DFT results

At the r2SCAN+rVV10 level, ordered ZnTe₀.₈S₀.₂ in Imm2, no. 44 shows a largest principal value of the r2SCAN BTE lattice thermal conductivity tensor at 300 K of 10.12 W m-1 K-1.
According to DFT-r2SCAN, ordered ZnTe₀.₂₅Se₀.₇₅ in I-42m, no. 121 (temperature: 300) has a lattice thermal conductivity along [001] at 300 K obtained by solving the BTE with r2SCAN force constants of 12.52 W m-1 K-1.
At the HSE06 with independent particles level, CaMnPF in P4/nmm shows an ε_∞ (HSE06-IPA) of 6.58 and an absorption coefficient α at λ = 248 nm from the HSE06 band structure of 67.54 per μm.
At the DFT-r2SCAN level, double perovskite Ba₂MnReO₆ shows an average volume per atom of 13.6 Å³ per atom.
According to DFT-r2SCAN, nickel boride (Ni₅B₃) in I4/mcm, no. 140 has a spin polarization of the current (negative for minority spin) of 0.00 %, a smallest principal value of the plasma frequency tensor of 2.80 eV, a plasma frequency maximized over polarization directions of 3.79 eV, a ρλ figure of merit of 12.7 10⁻¹⁶ Ω m², a resistivity–mean free path product along the most favorable axis of 11.0 10⁻¹⁶ Ω m² and a resistivity × electron MFP, worst axis of 18.5 10⁻¹⁶ Ω m².
At the r2SCAN+U level, strontium cobalt ruthenium oxide (SrCoRuO₅) in P2₁/c, no. 14 shows a magnetic moment per atom of 0.00 μ_B/atom.
At the r2SCAN+U level, Li3Ni4SbO8 in C2/m (remark: without scattering by spins) shows a lattice thermal conductivity along the a axis at 300 K from the Boltzmann transport equation with r2SCAN+U of 3.69 W m-1 K-1, a lattice thermal conductivity along the b axis at 300 K (BTE, r2SCAN+U) of 3.78 W m-1 K-1, a r²SCAN+U Boltzmann transport lattice thermal conductivity κ_lat along [001] at 300 K of 3.24 W m-1 K-1, a maximum directional κ_L at 300 K from the r2SCAN+U phonon Boltzmann transport equation of 4.72 W m-1 K-1 and a directionally averaged isotopically pure lattice thermal conductivity κ_lat at 300 K from the Boltzmann transport equation with r²SCAN+U of 3.88 W m-1 K-1.
At the DFT-r2SCAN level, HoCrO3 in Pnma shows a shear elastic modulus of 108 GPa and a modulus of elasticity in tension of 277 GPa.
According to r2SCAN, quasi-harmonic to first order, FeSi-type RuSi has a r²SCAN orientation-averaged coefficient of linear thermal expansion at 300 K of 5.59 ppm/K, an average linear thermal expansion coefficient from 300 to 1000 K calculated with r2SCAN of 6.2 ppm/K, a r2SCAN-calculated mean Grüneisen constant at 300 K of 1.34 and a r2SCAN thermal pressure coefficient at 300 K of 3.66 MPa/K.
At the Boltzmann equation in r2SCAN level, ordered CuAlTe₀.₅S₁.₅ in C2, no. 5 shows an off-diagonal share of the lattice thermal conductivity at 300 K from r2SCAN Boltzmann transport of 2.06 %, a r2SCAN Boltzmann-transport lattice thermal conductivity anisotropy (highest/lowest direction) at 300 K of 1.26, a 300 K lattice thermal conductivity (LTC) in the lowest-κ direction from r2SCAN Boltzmann transport calculations of 5.03 W m-1 K-1, a mean fractional phonon linewidth ⟨Γ/ω⟩ at T = 300 K from r²SCAN of 3.2 % and a Tr(κ_L)/3 at 300 K from DFT (r2SCAN) and the Boltzmann transport equation of 5.76 W m-1 K-1.
At the DFT-r2SCAN level, the (001) surface of NbMoB in Cmcm shows an E_vac − E_F of 3.76 eV.
At the DFT-HSE06 level, Ge₂As₂Te₅ in P-3m1, no. 164 shows a calculated lowest direct bandgap of 0.62 eV.
At the DFT-r2SCAN level, the intermetallic Ti₅Ru(20-1) surface in C2/m, no. 12 shows an E_vac − E_F of 3.51 eV.
At the DFT-r2SCAN level, ZrPt8 in I4/mmm shows a formation energy of -0.54 eV per atom.
According to Boltzmann equation in r2SCAN, copper gallium selenide (CuGa₅Se₈) in P-42m, no. 111 has an off-diagonal share of the lattice thermal conductivity at 300 K from r2SCAN Boltzmann transport of 1.93 %, a r2SCAN Boltzmann-transport lattice thermal conductivity anisotropy (highest/lowest direction) at 300 K of 1.54, a 300 K lattice thermal conductivity (LTC) in the lowest-κ direction from r2SCAN Boltzmann transport calculations of 4.75 W m-1 K-1, a mean relative phonon linewidth at 300 K (BTE, r2SCAN) of 0.96 % and a mean phonon thermal conductivity at 300 K calculated with the r2SCAN functional of 6.46 W m-1 K-1.
According to DFT-r2SCAN, NaLiZn3O4 in Cm has a largest principal value of the r2SCAN BTE lattice thermal conductivity tensor at 300 K of 3.85 W m-1 K-1.
According to DFT-HSE06, Ni₂FeSbO₆ in R3, no. 146 has a calculated bandgap energy of 3.30 eV.
At the DFT-HSE06 level, Zn2NiSeO6 in R3 (temperature: 300, grain: 20) shows a four-phonon scattering rate normalized to the total rate for heat-carrying phonons at 300 K (BTE at the HSE06 level) of 9.0 % and a Λ_50 at 300 K (phonon BTE, HSE06) of 41.9 nm.
At the DFT-r2SCAN level, hafnium silicide (Hf₃Si₂) in P4/mbm, no. 127 shows a clean-limit coherence length (r2SCAN) of 1065 nm, a clean-limit London penetration depth (r2SCAN) of 66 nm, a λ_ep⟨(ħω)²⟩ with the r²SCAN functional of 233 meV² and a logarithmic average phonon frequency ω_log of 17.7 meV.
According to TASK, barium titanium niobium oxide (Ba₃TiNb₄O₁₅) in Pc, no. 7 has a calculated E_g^dir − E_g (TASK) of 0.32 eV.
At the DFT-r2SCAN level, a (310) slab of silver gold telluride (Ag₃AuTe₂) in I4₁32, no. 214 (remark: perhaps lowered by a distortion) shows a surface energy σ of 0.35 J/m2.
According to r2SCAN, Reuss's bound at 300 K, manganese chromium sulfide (MnCr₂S₄) in C2/m, no. 12 has a r2SCAN-calculated K_Reuss at 300 K of 67.3 GPa.
According to AMSET (on HSE06's bands), BeZnSi₂P₄ in I-4, no. 82 has a photodiode electron mobility μ_n of 821.7 cm2/V·s and a μ_h (photodiode) of 421.1 cm2/V·s.
At the linear response in PBEsol level, Ca2GaSi3 in Imm2 shows an electron-phonon coupling constant λ of 0.57.